Task: estimate the r2SCAN+SOC + Boltzmann transport result for SrCu2Si2 (space group I4/mmm) (remark: the same calculation in r2SCAN missed its lab check).
Answer: electron-phonon resistivity at 673 K along [100] 28.4 μΩ cm, electron-phonon resistivity at 673 K along [001] 19.0 μΩ cm and orientationally averaged phonon-limited resistivity at 673 K 24.4 μΩ cm

Task: estimate the scalar-relativistic r2SCAN result for a pair of neutral Ti and Zr atoms in vacuum (lowest-energy state found, μ > 0 for Zr(δ+) polarity).
Answer: electric dipole moment μ(r = 2 Å) 0.07 D

Task: estimate the scalar-relativistic r2SCAN result for a pair of neutral B and Hg atoms in vacuum (pair potential normalized to the Coulomb repulsion of the bare nuclei, lowest electronic state obtained) (remark: not checked against measurements).
Answer: screening function at r = 0.5 Å 0.0569, screening function at r = 0.6 Å 0.0394, screening function at r = 0.7 Å 0.0270, screening function at r = 0.8 Å 0.0184, screening function at r = 0.9 Å 0.0126 and screening function at r = 1 Å 0.00876

Task: estimate the r²SCAN result for a Ta atom occupying a Si lattice site in α-silicon nitride (6c site, 4-fold coordinated by nitrogen, average site–N distance 1.74 Å) (remark: the spin is unsure).
Answer: number of unpaired electrons in the +1 charge state 0.0, number of unpaired electrons in the 0 charge state 1, number of unpaired electrons in the -1 charge state 2, number of unpaired electrons in the -3 charge state 0.0, number of unpaired electrons in the -4 charge state 1 and Ta local moment for q = 0 (PAW sphere) 0.64 μB

Task: estimate the ωB97M-V without VV10//ωB97X-D3(BJ) result for gaseous CO2 (name: carbon dioxide) (remark: not checked against measurements).
Answer: static electronic polarizability (α_xx + α_yy + α_zz)/3 2.55 Å3

Q: What does r²SCAN give for an O atom (bonded to 3 In and 1 Ga at 1.88 to 2.25 Å) in amorphous InGaZnO_x (In/Ga/Zn molar ratio 5/1/3) (undefected host, quenched structure no. 2) (remark: such values missed their lab check; a learned potential made the glass)?
A: The oxygen-17 quadrupolar coupling C_Q is 2.27 MHz and the quadrupolar asymmetry is 0.44.

Q: What does optB88-vdW//rev-vdW-DF2 give for the reaction HCOOH* → HCO* + OH* on Mo(110) precovered with 1.7 PhEt per nm² (1.75 nm² cell, PhEt: ethylbenzene) (remark: not checked against measurements; the search may have missed a lower arrangement of the layer)?
A: The reaction energy E_rxn, non-interacting separate adsorbates is -1.31 eV.

Task: estimate the PBEsol on r2SCAN geometries result for amorphous Ni60Nb40 with one Nb atom replaced by Ir (averaged over sites) (remark: not checked against measurements; a learned potential made the glass; only 2 sites gave a value).
Answer: substitution energy relative to bulk Ir and bulk Nb -0.42 eV

Task: estimate the transition-state theory on optB88-vdW//r2SCAN+rVV10 result for the reaction butanal → C4H7O* + H* (by C-H scission) on pristine Co(0001) (A = 0.84 nm², P = 10 Pa) (remark: r2SCAN+rVV10 missed its lab check on sticking probabilities; assumes that the H is carried off).
Answer: log10(r_net / s⁻¹) per site at 150 °C, competing reactions neglected 4.5, log10(r_net / s⁻¹) per site at 250 °C, competing reactions neglected 4.4, log10(r_net / s⁻¹) per site at 350 °C, competing reactions neglected 4.4 and log10(r_net / s⁻¹) per site at 450 °C, competing reactions neglected 4.3

Task: estimate the transition-state theory on RPBE//r2SCAN+rVV10 result for the reaction O-H* + BCl3 → O-BCl2* + HCl (first ligand exchange) on amorphous SiO2 with 4.1 OH/nm² (in-plane supercell area 1.45 nm²) (remark: r2SCAN+rVV10 missed its lab check on barriers; one patch of a glass that a learned potential made).
Answer: log10 of the reaction rate per free site in s⁻¹ from the gas at 1 Torr and 300 °C -2.6 and log10 of the reaction rate per free site in s⁻¹ from the gas at 1 Torr and 400 °C -2.1

Q: What does r2SCAN molecular dynamics give for the recoil ejection of SiCl from the surface of silicon (100)-(2×1) with coadsorbed OH and H (one of each per dimer, non-alternating along the row) after replacement of OH with chlorine to a coverage of 3.4 × 10¹⁴ atoms/cm² (center-of-mass impulse on SiCl along the outward normal, with its Si atom 1.95 Å below the highest atom and 3 Si-Si bonds to the substrate, cell area 1.18 nm², T = 0 K) (remark: not checked against measurements)?
A: The estimated asymptotic outward kinetic energy of SiCl for an initial recoil energy of 10.19 eV is 0.61 eV and the estimated asymptotic outward kinetic energy of SiCl for an initial recoil energy of 11.38 eV is 2.80 eV.

Task: estimate the HSE06//r2SCAN+rVV10 result for hydroxylated wurtzite ZnO(0001), with 5.6 bridging OH per nm², after replacing 0.9 OH per nm² by Br (1.08 nm² cell) (remark: a rebuilt layer, which a real surface needn't reach; the polar slab has an unscreened field).
Answer: modification-induced vacuum level shift, measured against the potential deep inside the slab 0.86 eV

Q: What does r2SCAN+rVV10 give for wurtzite Al0.67Sc0.33N with B on 12.5% of the cation sites (stress-free, one quasi-random Al26Sc16B6N48 cell)?
A: The ECN(N) is 2.9 and the average bond length of N is 1.796 angstrom.

Q: What does r2SCAN+rVV10 give for a free-standing Hf0.5Zr0.5O2 slab (parent phase: polar orthorhombic Pca21, orientation: (001), cation layers: 2) (polar axis c, Hf and Zr in alternate planes, 1×2 cell, with 1 × (O²⁻ added on the positive face and O²⁻ taken off on the negative face) per 53 Å² cell, faces named by its polarization as cut) (remark: not checked against measurements; the film left that phase as it relaxed, and what it became depends on the search)?
A: The separation of cation layers 1 and 2 (layer 1 at the face with positive polarization charge) is 2.266 angstrom.

Task: estimate the r2SCAN+rVV10 result for antipolar orthorhombic (Pbca) HfO2 with Lu on 6.25% of the cation sites and Nb on 6.25% of the cation sites (stress-free, one quasi-random Hf28Lu2Nb2O64 cell).
Answer: Bader charge of Lu (average) 2.22 e, Bader charge of Hf (average) 2.73 e, Bader charge of Nb (average) 2.89 e and Bader charge of O (average) -1.35 e

Q: What does HSE give for an O atom (bonded to 1 H at 0.98 Å, 1 Ga at 1.93 Å and 1 In at 2.24 Å; bonded to the added H; 6.1 Å into the amorphous In3GaZn2O8 from the interface) at Sn on In's site with added H (charge +2; 4.4 Å into the amorphous In3GaZn2O8 from the interface) in a stack of amorphous HfO2 on amorphous In3GaZn2O8 (remark: one small model of the interface)?
A: The IAO partial charge on O in the ground state is -0.79 e.

Task: estimate the LDA result for wurtzite AlN (stress-free, uniform polarization reversal through the layered hexagonal structure).
Answer: switched charge density along c divided by two (P_s) 136.0 μC/cm2

Q: What does HSE06 ΔSCF on r2SCAN geometries give for a Ga atom (neighbours O at 1.80, 1.84 and 1.93 Å; H at 1.65 Å; nearest metal Zn at 3.05 Å; 1.65 Å from the defect) at an O vacancy holding one H (charge +1; as H on metal; the missing O was bonded to 1 In, 1 Ga and 2 Zn; nearest metals Ga at 1.9 Å, Zn at 2.1 Å, Zn at 2.5 Å, In at 2.6 Å and Ga at 3.5 Å) in non-crystalline InGaZnO4 formed by cooling at 3 kelvin per picosecond (remark: not checked against measurements; a learned potential made the glass; without the cell's charged background, about 0.2 eV higher per unit of positive charge)?
A: The Ga 2p chemical shift in binding energy, referenced to the average of all Ga sites in the defect-free film is -0.03 eV.

Task: estimate the r²SCAN result for Mg-Ti co-doped wurtzite AlN with 16.7% Mg and 16.7% Ti on the cation sites ((0001) film, biaxial strain ε = +3%, one Al32Mg8Ti8N48 quasirandom cell, no domain walls) (remark: not checked against measurements; functionals disagree widely).
Answer: e33 2.97 C/m2

Task: estimate the transition-state theory on HSE06-D3(BJ)//r2SCAN+rVV10 with a CCSD(T) cluster correction result for the reaction CH3* + H* → CH4(g) (recombinative desorption) at two neighbouring rebonded atoms at a step's foot (Si-CH3 and Ge-H) on 2×1-reconstructed Si(001) with rebonded SB steps, otherwise Cl-terminated (in-plane supercell area 4.73 nm²) (remark: r2SCAN+rVV10 missed its lab check on barriers).
Answer: log₁₀ of the first-order rate constant for barrier crossing at 400 °C, in s⁻¹ -8.1, log₁₀ of the first-order rate constant for barrier crossing at 600 °C, in s⁻¹ -3.2, log₁₀ of the first-order rate constant for barrier crossing at 800 °C, in s⁻¹ -0.1 and log₁₀ of the first-order rate constant for barrier crossing at 1000 °C, in s⁻¹ 2.1

Q: What does LAK on r2SCAN geometries give for an O atom (bonded to 2 Ga and 1 Zn at 1.83 to 1.94 Å) in amorphous InGaZnO_x (In/Ga/Zn molar ratio 2/2/1) (undefected host, quenched structure no. 6) (remark: such values missed their lab check; a learned potential made the glass)?
A: The oxygen-17 quadrupolar coupling C_Q is 5.24 MHz.

Task: estimate the CCSD(T)//PBE0-D3(BJ) result for the gas-phase reaction TaCl4 → TaCl3 + Cl (remark: a ground state's spin is unsure).
Answer: bond dissociation enthalpy (BDE) at 298 K 409.5 kJ mol⁻¹

Q: What does a mean-field microkinetic model on optB88-vdW//rev-vdW-DF2 (worse than guessing on published processes) give for thermal ALD of Ir on Ir(111) using Ir(acac)3 and HCOOH (doses: 10 Pa for 2 s then 100 Pa for 10 s, with 5 s purges, acac: acetylacetonate) (remark: this model missed its lab check; the model has no sink for the precursor's carbon, so any that stays limits growth; self-limited growth, with solid C favoured)?
A: The net growth per cycle of iridium at a deposition temperature of 300 °C is 0.61 atoms/nm².

Task: estimate the r²SCAN result for a complex of a F atom occupying an O lattice site and a F atom occupying an O lattice site in monoclinic hafnia (minimum-energy configuration at every charge state) (remark: the supercell may bias an open shell's anisotropy; not checked against measurements).
Answer: lowest diagonal component of the elastic dipole tensor in its principal axes, for charge state -1 and a Fermi level at the valence band edge (positive if it swells the crystal) -5.8 eV, intermediate principal value of the force dipole tensor (elastic dipole, positive for dilation of the crystal) in the -1 charge state, E_F at the valence band top 2.0 eV and largest elastic dipole eigenvalue at charge -1, Fermi energy at the valence-band maximum (positive if the lattice expands) 3.2 eV

Q: What does optB88-vdW//r2SCAN+rVV10 give for the reaction RuCp2 → Ru(C5H5)* + C5H5* (RuCp2 = bis(cyclopentadienyl)ruthenium) on hydroxylated ZrO2(-111) in the monoclinic phase, with 4.5 bridging OH/nm² (in-plane cell area 1.33 nm²) (remark: not checked against measurements)?
A: The reaction energy with the products still adsorbed and the surface annealed, referenced to the separated reactants is 0.42 eV.

Task: estimate the HSE result for a Ca atom occupying a C lattice site in 4H-silicon carbide (Wyckoff 2b site, 4-fold coordinated by Si, mean neighbour distance 1.88 Å) (remark: the host's gap may be too narrow).
Answer: trap level E_t − E_v (4+/3+) 0.46 eV, trap depth E_c − E_t (4+/3+) 2.68 eV, trap level E_t − E_v (3+/2+) 1.01 eV, trap depth E_c − E_t (3+/2+) 2.13 eV, trap level E_t − E_v (0/1−) 2.59 eV and trap depth E_c − E_t (0/1−) 0.55 eV

Task: estimate the harmonic transition-state theory on r2SCAN+rVV10//rev-vdW-DF2 result for the reaction SiICH3* → SiCH3* + I* on Si-terminated Mo3Si(110) (remark: the same calculation in rev-vdW-DF2 missed its lab check on barriers).
Answer: log10 k_fwd (s⁻¹) at 200 °C 11.9, log10 k_fwd (s⁻¹) at 300 °C 12.1, log10 k_fwd (s⁻¹) at 400 °C 12.2 and 300 °C reverse rate constant per site at unit coverages, log10(k/s⁻¹) 9.6

Task: estimate the LC-ωPBE-D3(BJ)/SMD//B3LYP-D4 result for the aqueous cleavage of the Si-N bond of Si(NH2)3-NHSiF3 (a cluster model of silicon nitride) by HF (3 further explicit waters, etchant at 1 mol/L, associative path) (remark: this method missed its lab check).
Answer: Gibbs free energy of the fourth transition state (Si-N bond cleavage) relative to the separated reactants at 25 °C 18.9 kJ mol⁻¹ and relative Gibbs energy of the post-reaction complex (25 °C, separated reactants as zero) -70.7 kJ mol⁻¹

Q: What does LDA give for antiparallel bilayer ZrSe2 sliding from AbC AcB to AbC BaC stacking (with -4% biaxial strain applied, stacking notation starts at the bottom, capitals mark anions) (remark: not checked against measurements; rough, as the gap is nearly or fully closed)?
A: The shear-type domain boundary energy (Frenkel-Kontorova) is 0.506 eV/nm, the tensile domain wall energy (Frenkel-Kontorova model) is 0.777 eV/nm and the Frenkel–Kontorova width of a tensile-type domain wall is 5.66 nm.

Q: What does rev-vdW-DF2 give for Pt(cyclo[CH2CH2CHCHCH2CHCHCH]) adsorbed on Si-terminated PtSi(011) (axes b < a < c)?
A: The net QTAIM charge on the adsorbate is -1.15 e, the ΔWF on adsorption, 1.58 nm² per adsorbate is -0.79 eV and the highest harmonic wavenumber of the adsorbate is 3046 cm-1.

Task: estimate the r2SCAN+rVV10 result for the reaction Zn(CH3)2* → Zn(CH3)2(g) at the added Zn atom (originally bonded to 5 F) on ZnF2(110) with one added ZnF2 unit (1.65 nm² cell) (remark: not checked against measurements; a state may be metastable).
Answer: energy change on desorption of the etch product 1.07 eV

Task: estimate the detailed balance with unit sticking on rev-vdW-DF2 result for WCl3 adspecies on the Si termination of tetragonal WSi2(112) (remark: this method missed its lab check on binding energies).
Answer: common logarithm of the desorption rate coefficient k_des in s⁻¹ at 200 °C -37.6, common logarithm of the desorption rate coefficient k_des in s⁻¹ at 300 °C -27.9 and common logarithm of the desorption rate coefficient k_des in s⁻¹ at 400 °C -21.2